DFT results

formula  symmetry  system  functional  remark  result
Ti2Mo2S7Te  P3m1  neutral S vacancy (site 4 of 7), 36-atom cell  rVV10  doubtful  net μ_spin per cell 2.024 μ_B
MgCd4Zn3S8 (magnesium cadmium zinc sulfide)  Pm, no. 6  neutral vacancy on the Cd sublattice (site 4 of 4), 32-atom simulation cell  DD-r2SCANH  doubtful: the moment doesn't fit the electron count, so bands are partly filled on this k-mesh  theoretical maximum bandgap in the neighbourhood of the Fermi energy 1.952 eV; theoretical E_LUMO − E_HOMO 0.000 eV; net μ_spin per cell 1.5 μ_B; largest on-site spin moment 0.453 μ_B
LiAgAl2S4  I-4  -  SOGGA  -  theoretical maximum bandgap in the neighbourhood of the Fermi energy 2.596 eV; theoretical E_LUMO − E_HOMO 2.596 eV
A15 Cr3Ge  -  Mn incorporated on the Ge sublattice, substitution level 1/8  r2SCAN+rVV10  -  mean density of states in a window of roughly ±0.4 eV centred on EF 0.722 states/eV per atom; DOS spin polarization near EF 1.63 %; largest on-site spin moment 2.744 μ_B
A15 Zr3Au  -  -  PBEsol  -  mean density of states in a window of roughly ±0.4 eV centred on EF 1.034 states/eV per atom
La2AlSi2 (lanthanum aluminum silicide)  P4/mbm, no. 127  -  r2SCAN+D3(BJ)  -  mean density of states in a window of roughly ±0.4 eV centred on EF 0.443 states/eV per atom
η-TiNi3  P63/mmc  (0001) surface, 14.4 Å film  LDA  -  mean density of states in a window of roughly ±0.2 eV centred on EF 0.605 states/eV per atom
Ac3O4I  P4/mmm, no. 123  Te incorporated on the I sublattice, substitution level 1/4  MS1  -  net μ_spin per cell 1 μ_B; largest on-site spin moment 0.258 μ_B
Ag-Cu-Al compound Ag2Cu3Al8  Cmmm, no. 65  (110) surface plane, 13.7 Å thick film  r2SCAN+SOC  -  surface energy γ 1.14 J m-2
Fe-Pd-Ag compound FePd9Ag2  P4/mmm, no. 123  -  r2SCAN+rVV10  -  mean density of states in a window of roughly ±0.4 eV centred on EF 0.810 states/eV per atom; DOS spin polarization near EF -25.77 %; largest on-site spin moment 3.609 μ_B
Ta2NbSi2 (tantalum niobium silicide)  P4/mbm, no. 127  W incorporated on the Nb sublattice, substitution level 1/6  LDA  -  mean density of states in a window of roughly ±0.4 eV centred on EF 0.569 states/eV per atom
MgCdSTe  Pmm2, no. 25  neutral S on the Te site, 32-atom simulation cell, with respect to the elemental phases  PET-OMat-S (machine-learned potential)  -  formation energy -0.71 eV